Simulation summary

Q: What does PBE0 give for antifluorite K2Te?
A: The E_form is -1.17 eV per atom.

Task: estimate the r²SCAN result for L21 Fe2MnSi.
Answer: E_form -0.18 eV per atom

Q: What does r²SCAN+D3 give for Hf3Si2 [No. 127]?
A: The E_form is -0.88 eV per atom.

Task: estimate the vdW-DF2 result for L12 Pd3Sn.
Answer: E_form -0.35 eV per atom

Experiment gives SbF3 (Ama2) a formation enthalpy of -916.1 kJ/mol.
Task: estimate the MACE-MPA-0 (a learned potential that was trained on PBE), at its own relaxed structure and not DFT's result for SbF3 [No. 40].
Answer: E_form -2.35 eV per atom

Q: What does BEEF-vdW give for La3CuO2S3 [No. 62]?
A: The E_form is -2.46 eV per atom.

In the lab, GeP (C2/m) shows a formation enthalpy of -21 kJ/mol (298.15 K).
Q: What does BEEF-vdW give for monoclinic GeP?
A: The E_form is -0.02 eV per atom.

Task: estimate the revTPSS result for Rb2In2(Te4O10)(TeO3)2 [P-1].
Answer: E_form -1.30 eV per atom